Simulation summary

1. monoclinic intermetallic V3Co7 in C2/m, no. 12, under biaxial strain of +0.5% in the (100) plane: MEAM (force field) strain energy 0.460 meV atom⁻¹, average in-plane stress (tensile positive) 1.308 GPa
2. tetragonal intermetallic MoRh in P4/mmm, no. 123, under biaxial strain of -2.4% in the (001) plane: PET-OMat-S (machine-learned potential) strain energy 25.38 meV atom⁻¹, average in-plane stress (tensile positive) -11.74 GPa
3. NpSi2 in C2/c, +4.5% biaxial strain in the (001) plane, other dimensions held: GGA-PBEsol (remark: doubtful) strain energy 53.81 meV atom⁻¹
4. monoclinic In5Br4I in C2/m, no. 12, shear strain of +2.4% between the [001] and [010] directions: r²SCAN strain energy 0.759 meV atom⁻¹, shear component of the stress tensor 0.271 GPa
5. CdZn5SSe5 in P3m1, -2.4% uniaxial strain along [11-20], other dimensions held: Stillinger-Weber (force field) strain energy 4.441 meV atom⁻¹, tension-positive uniaxial stress -2.587 GPa
6. tetragonal hafnium niobium oxide Hf3NbO8 in P-4m2, no. 115, under biaxial strain of -0.75% in the (001) plane: GGA-PBEsol strain energy 2.452 meV atom⁻¹, average in-plane stress (tensile positive) -4.728 GPa
7. rhombohedral LuZnPO in R-3m, no. 166, -2.4% uniaxial deformation along [0001]: r²SCAN strain energy 5.464 meV atom⁻¹, tension-positive uniaxial stress -4.509 GPa
8. orthorhombic calcium gallium oxide Ca2Ga2O5 in Ima2, no. 46, under biaxial strain of -2% in the (001) plane: r²SCAN strain energy 9.738 meV atom⁻¹, average in-plane stress (tensile positive) -6.309 GPa